First-principles data

compound & space group & system & theory & shortest Ta–O bond length, q = -5 [angstrom] & Ta displacement from the ideal lattice site, charge state -5 [angstrom] \\
\hline
HfZrO4 & P21 & Ta on Hf's site, an ordered alloy & r2SCAN & 2.01 & 0.72 \\